Simulation summary

[r²SCAN] ScMn2BC (space group Cmcm): R(450 nm) = 52 %, R(550 nm) = 52 %, R(633 nm) = 55 %, R(650 nm) = 54 %
[r²SCAN] Mn2Co2NiRhGa2 (space group P-4m2): R(450 nm) = 47 %, R(550 nm) = 53 %, R(633 nm) = 51 %, R(650 nm) = 50 %
[r²SCAN] SrRh2P2 (space group I4/mmm): R(450 nm) = 36 %, R(550 nm) = 37 %, R(633 nm) = 44 %, R(650 nm) = 43 %
[r²SCAN] Fe5B6 (space group Cmmm): R(450 nm) = 46 %, R(550 nm) = 48 %, R(633 nm) = 48 %, R(650 nm) = 49 %
[r²SCAN] V6RuRh (space group Cmmm): R(450 nm) = 58 %, R(550 nm) = 59 %, R(633 nm) = 68 %, R(650 nm) = 69 %
[r²SCAN] SrPd3In2 (space group P6/mmm): R(450 nm) = 47 %, R(550 nm) = 61 %, R(633 nm) = 65 %, R(650 nm) = 64 %
[r²SCAN] Y2AgSi2 (space group P4/mbm): R(450 nm) = 46 %, R(550 nm) = 41 %, R(633 nm) = 42 %, R(650 nm) = 41 %
[r²SCAN] ErMgSn (space group I4/mmm): R(450 nm) = 44 %, R(550 nm) = 47 %, R(633 nm) = 44 %, R(650 nm) = 43 %
[r²SCAN] Mg4Ir3Zn (space group I4/mmm): R(450 nm) = 54 %, R(550 nm) = 65 %, R(633 nm) = 68 %, R(650 nm) = 69 %
[r²SCAN] WRh4Pt4 (space group P1): R(450 nm) = 72 %, R(550 nm) = 73 %, R(633 nm) = 73 %, R(650 nm) = 73 %
[r²SCAN] IrPt3Si4 (space group Pm): R(450 nm) = 45 %, R(550 nm) = 43 %, R(633 nm) = 42 %, R(650 nm) = 41 %
[r²SCAN] ScHfFeCo (space group P4mm): R(450 nm) = 47 %, R(550 nm) = 49 %, R(633 nm) = 50 %, R(650 nm) = 50 %
[r²SCAN] Sc2VInN (space group P4/mmm): R(450 nm) = 43 %, R(550 nm) = 53 %, R(633 nm) = 50 %, R(650 nm) = 49 %
[r²SCAN+rVV10] Bi7Sb3 (space group R3m): R(450 nm) = 79 %, R(550 nm) = 78 %, R(633 nm) = 73 %, R(650 nm) = 72 %
[r²SCAN] Pt3AgAu2 (space group P-3m1): R(450 nm) = 57 %, R(550 nm) = 62 %, R(633 nm) = 65 %, R(650 nm) = 65 %
[r²SCAN] MgIrBi (space group F-43m): R(450 nm) = 45 %, R(550 nm) = 52 %, R(633 nm) = 54 %, R(650 nm) = 55 %
[r²SCAN] La3Mg3PtIn2 (space group P-62m): R(450 nm) = 54 %, R(550 nm) = 60 %, R(633 nm) = 55 %, R(650 nm) = 54 %
[r²SCAN] C14 Nb2Ni3Si: R(450 nm) = 57 %, R(550 nm) = 55 %, R(633 nm) = 59 %, R(650 nm) = 58 %
[r²SCAN] Ta5W2 (space group R-3m): R(450 nm) = 49 %, R(550 nm) = 49 %, R(633 nm) = 49 %, R(650 nm) = 50 %
[r²SCAN] MgNi2P2 (space group I4/mmm): R(450 nm) = 42 %, R(550 nm) = 38 %, R(633 nm) = 40 %, R(650 nm) = 41 %
[r²SCAN] Ba3Rh7P2 (space group R-3m): R(450 nm) = 47 %, R(550 nm) = 50 %, R(633 nm) = 51 %, R(650 nm) = 51 %
[r²SCAN+rVV10] LaAsSe (space group P21/m): R(450 nm) = 40 %, R(550 nm) = 35 %, R(633 nm) = 36 %, R(650 nm) = 36 %
[r²SCAN] BaPtAl2 (space group R-3m): R(450 nm) = 34 %, R(550 nm) = 48 %, R(633 nm) = 52 %, R(650 nm) = 53 %
[r²SCAN] CaY5N6 (space group C2/m): R(450 nm) = 21 %, R(550 nm) = 22 %, R(633 nm) = 22 %, R(650 nm) = 21 %